- bilayer of GaSe-type Ga2SSe (Se-Ga-Ga-S from the bottom) on GaSe-type Ga2SSe (S-Ga-Ga-Se from the bottom) sliding from AbbA BaaB to AbbA CbbC stacking, sites lettered from the bottom, anions in capitals: r²SCAN+rVV10 (remark: not checked against measurements; the shear stress is rough) peak interlayer shear stress (out of AbbA BaaB stacking) 254 MPa